First-principles data

Crystal & Symmetry & Method & Result & lab value \\
\hline
hexagonal K6ZnSe4 & P63mc & r2SCAN & calculated density 2.89 g/cc; ΔE vs. competing phases -15 meV/atom; cohesive energy E_c 2.81 eV per atom & - \\
triclinic Cu2HgO4 & P-1 & r2SCAN & calculated density 7.07 g/cc; cohesive energy E_c 3.29 eV per atom & - \\
orthorhombic LaGaOSe2 & Pca21 & r2SCAN & calculated density 5.76 g/cc; ΔE vs. competing phases -12 meV/atom; cohesive energy E_c 4.99 eV per atom & - \\
monoclinic Pb4SiS6 & Cc & r2SCAN+rVV10 & calculated density 6.01 g/cc; ΔE vs. competing phases 66 meV/atom; cohesive energy E_c 3.90 eV per atom & - \\
monoclinic Ca2Pd2Ga & C2/c & r2SCAN & calculated density 5.65 g/cc; ΔE vs. competing phases -36 meV/atom; cohesive energy E_c 3.84 eV per atom; density of states at the Fermi level 0.23 per eV per atom & - \\
trigonal YZr2N3 & P-3m1 & r2SCAN & calculated density 6.80 g/cc; ΔE vs. competing phases 9 meV/atom; density of states at the Fermi level 0.26 per eV per atom & - \\
rock-salt ZrN & Fm-3m & r2SCAN & calculated density 7.25 g/cc; ΔE vs. competing phases 16 meV/atom; cohesive energy E_c 7.18 eV per atom; density of states at the Fermi level 0.32 per eV per atom & density = 7.32 g/cm³ (cubic, 293 K), cohesive energy = 7.52 eV per atom (NaCl type) \\
monoclinic tin(II) orthophosphate & P21/c & r2SCAN & calculated density 4.03 g/cc; ΔE vs. competing phases -18 meV/atom; cohesive energy E_c 5.01 eV per atom & Sn3(PO4)2 (amorphous): density = 3.823 g/cm³ (290 K) \\
orthorhombic LaNiSi2 & Cmcm & r2SCAN & calculated density 5.86 g/cc; ΔE vs. competing phases -25 meV/atom; cohesive energy E_c 5.31 eV per atom; density of states at the Fermi level 0.41 per eV per atom & - \\
hexagonal MoNiP & P-62m & r2SCAN & calculated density 8.47 g/cc; ΔE vs. competing phases -43 meV/atom; cohesive energy E_c 5.14 eV per atom; density of states at the Fermi level 0.79 per eV per atom & density = 8.26 g/cm³ (ordered Fe2P (C22) type, measured density) \\
zinc-blende GaBi & F-43m & r2SCAN+rVV10 & calculated density 7.34 g/cc; ΔE vs. competing phases 5 meV/atom; cohesive energy E_c 2.78 eV per atom; density of states at the Fermi level 0.05 per eV per atom & - \\
cubic PtCu7 & Fm-3m & r2SCAN & calculated density 11.04 g/cc; ΔE vs. competing phases -7 meV/atom; cohesive energy E_c 4.21 eV per atom; density of states at the Fermi level 0.24 per eV per atom & - \\
orthorhombic strontium tellurate & Pbcn & r2SCAN & calculated density 5.02 g/cc; ΔE vs. competing phases -112 meV/atom; cohesive energy E_c 4.53 eV per atom & - \\
ZrAgZn & P63/mmc & r2SCAN & calculated density 8.31 g/cc; ΔE vs. competing phases 41 meV/atom; cohesive energy E_c 3.53 eV per atom; density of states at the Fermi level 0.46 per eV per atom & - \\
rock-salt calcia & - & r2SCAN & calculated density 3.38 g/cc; ΔE vs. competing phases -965 meV/atom; cohesive energy E_c 5.68 eV per atom & density = 3.4 g/cm³ (lime, cubic), cohesive energy = 5.46 eV per atom (atomization enthalpy at 298 K, from measured heats, thermochemical cycle) \\
tetragonal CoBe3 & I4/mmm & r2SCAN & calculated density 4.29 g/cc; ΔE vs. competing phases -44 meV/atom; cohesive energy E_c 4.25 eV per atom; density of states at the Fermi level 0.09 per eV per atom & - \\
cubic Ti3AuO & Pm-3m & r2SCAN & calculated density 8.50 g/cc; ΔE vs. competing phases -37 meV/atom; cohesive energy E_c 5.48 eV per atom; density of states at the Fermi level 0.65 per eV per atom & - \\
orthorhombic YGaN2 & Pna21 & r2SCAN & calculated density 5.41 g/cc; ΔE vs. competing phases 181 meV/atom; cohesive energy E_c 5.26 eV per atom & - \\
cubic GdAg4Cd & F-43m & r2SCAN & calculated density 9.68 g/cc; ΔE vs. competing phases -20 meV/atom; cohesive energy E_c 2.96 eV per atom; density of states at the Fermi level 0.42 per eV per atom & - \\
rhombohedral scandium carbodiimide & R-3c & r2SCAN & calculated density 2.35 g/cc; ΔE vs. competing phases -66 meV/atom; cohesive energy E_c 6.29 eV per atom & - \\
Sr4GeP4 & P-43n & r2SCAN+rVV10 & calculated density 3.74 g/cc; ΔE vs. competing phases -33 meV/atom; cohesive energy E_c 4.06 eV per atom & - \\
rhombohedral Pb2PoTe & R-3m & r2SCAN+rVV10 & calculated density 8.86 g/cc; ΔE vs. competing phases 3 meV/atom; cohesive energy E_c 3.20 eV per atom & - \\
MgBe2Se3 & Cmc21 & r2SCAN+rVV10 & calculated density 3.92 g/cc; ΔE vs. competing phases 37 meV/atom; cohesive energy E_c 4.03 eV per atom & - \\
rhombohedral Ta2Cr3Al & R-3m & r2SCAN & calculated density 10.78 g/cc; ΔE vs. competing phases 75 meV/atom; cohesive energy E_c 5.07 eV per atom; density of states at the Fermi level 0.56 per eV per atom & - \\
orthorhombic K2AgP & Cmcm & r2SCAN & calculated density 3.21 g/cc; ΔE vs. competing phases -42 meV/atom; cohesive energy E_c 2.44 eV per atom & - \\
L21 ScCu2In & - & PBEsol & calculated density 7.56 g/cc; ΔE vs. competing phases 6 meV/atom; density of states at the Fermi level 0.37 per eV per atom & - \\
orthorhombic CsLaZnTe3 & Cmcm & r2SCAN+rVV10 & calculated density 5.22 g/cc; ΔE vs. competing phases -3 meV/atom; cohesive energy E_c 3.72 eV per atom & density = 5.248 g/cm³ (orthorhombic, 153 K, calculated from X-ray cell) \\
hexagonal CaCdGe & P-62m & r2SCAN & calculated density 5.43 g/cc; ΔE vs. competing phases -63 meV/atom; cohesive energy E_c 2.93 eV per atom; density of states at the Fermi level 0.04 per eV per atom & - \\
tetragonal CuHg2BSe4 & I-4 & r2SCAN+rVV10 & calculated density 7.44 g/cc; ΔE vs. competing phases 38 meV/atom; cohesive energy E_c 3.04 eV per atom & - \\
tetragonal NaAu4In2 & I4/mmm & r2SCAN & calculated density 12.09 g/cc; ΔE vs. competing phases 54 meV/atom; cohesive energy E_c 3.05 eV per atom; density of states at the Fermi level 0.31 per eV per atom & - \\
α-BiB3O6 & C2 & r2SCAN & calculated density 4.93 g/cc; ΔE vs. competing phases 12 meV/atom; cohesive energy E_c 6.09 eV per atom & density = 4.8969 g/cm³ (single crystal) \\
monoclinic Zr5O2N5 & C2/m & r2SCAN & calculated density 6.45 g/cc; ΔE vs. competing phases 58 meV/atom; cohesive energy E_c 7.11 eV per atom; density of states at the Fermi level 0.09 per eV per atom & - \\